Simulation summary

a Lu3 Sb1 Se6(101) slab (Fdd2, No. 43) was studied in r2SCAN+rVV10, where its surface energy equals 0.7 J/m2.
a Cr1 Ga4(110) slab (Im$\bar{3}$m, No. 229) (another cut, no spin) was studied in r2SCAN+rVV10, where its surface energy equals 1.8 J/m2.
an Au11 Na3 Pb3 Pt1(0001) slab (P3m1, No. 156) (another cut) was studied in r2SCAN meta-GGA, where its surface energy equals 0.8 J/m2.
a beta-ZrNiH(130) slab (Cmcm, No. 63) (no spin) was studied in r2SCAN+rVV10, where its surface energy equals 1.8 J/m2.
a Ba3 Cl2 Mg1 S3(0001) slab (P6$_3$/mcm, No. 193) was studied in r2SCAN+rVV10, where its surface energy equals 0.4 J/m2.
Within r2SCAN+rVV10, a Cs1 Nb1 O3(110) slab (I4/mmm, No. 139) (another cut) (remark: perhaps lowered by a distortion) is found to have a surface energy of 0.9 J/m2.
a Mg1 Ni2 Pr2(211) slab (P4/mbm, No. 127) (no spin) was studied in r2SCAN meta-GGA, where its surface energy equals 1.0 J/m2.
Within r2SCAN+rVV10, an Au2 Sc1 Yb1(100) slab (Fm$\bar{3}$m, No. 225) is found to have a surface energy of 1.5 J/m2.
Within r2SCAN meta-GGA, a Fe1 Ru1 Si1 Ti1(111) slab (F$\bar{4}$3m, No. 216) (no spin) (remark: may be polar) is found to have a surface energy of 3.3 J/m2.
Within r2SCAN+rVV10, a Cu1 I3 O2 Y2(001) slab (P4/nmm, No. 129) is found to have a surface energy of 0.1 J/m2.
a Hf2 Os1 V3(02$\bar{2}$1) slab (R$\bar{3}$m, No. 166) was studied in r2SCAN meta-GGA, where its surface energy equals 2.8 J/m2.
Within r2SCAN meta-GGA, a B6 Ni12 Ra1(11$\bar{2}$0) slab (R$\bar{3}$m, No. 166) (no spin) is found to have a surface energy of 2.0 J/m2.
a Pt1 Sb1 Y1(100) slab (F$\bar{4}$3m, No. 216) (another cut) was studied in r2SCAN meta-GGA (remark: may be polar), where its surface energy equals 1.3 J/m2.
The (21-30) surface of La3Mg3Ni2Zn (P-62m) (no spin) was studied in r2SCAN meta-GGA, where its surface energy equals 0.9 J/m2.
an Al2 Ge2 Ra1(10$\bar{1}$0) slab (P$\bar{3}$m1, No. 164) was studied in r2SCAN meta-GGA, where its surface energy equals 0.6 J/m2.
Within r2SCAN+rVV10, a Pd3 Te4 Th1(210) slab (Pm$\bar{3}$n, No. 223) is found to have a surface energy of 0.6 J/m2.
a cubic perovskite KPaO$_3$(110) slab was studied in r2SCAN meta-GGA, where its surface energy equals 1.1 J/m2.
a Ge2 K1 Pt2(001) slab (I4/mmm, No. 139) (another cut) was studied in DFT (PBE), where its surface energy equals 0.4 J/m2.
Within r2SCAN meta-GGA, a pyrochlore Sm$_2$Hf$_2$O$_7$(331) slab (another cut) is found to have a surface energy of 1.4 J/m2.
a Heusler LuCu$_2$In(111) slab was studied in r2SCAN meta-GGA, where its surface energy equals 1.5 J/m2.
Within r2SCAN+rVV10, the (110) surface plane of scotlandite (PbSO$_3$) is found to have a surface energy of 0.4 J/m2.
Within r2SCAN meta-GGA, a hexagonal YbCu$_5$(10$\bar{1}$0) slab (P6/mmm, No. 191) is found to have a surface energy of 1.4 J/m2.
The (001) surface of BaRu2AsP (P4/mmm) (another cut) was studied in r2SCAN meta-GGA, where its surface energy equals 0.9 J/m2.
Within r2SCAN meta-GGA, the (20-1) surface of Pt5Si2 (C2/c) is found to have a surface energy of 1.6 J/m2.